When MoO6Sr2Tb (C2/m) is calculated with r2SCAN+U, the volume per atom is 14.1 A^3/atom.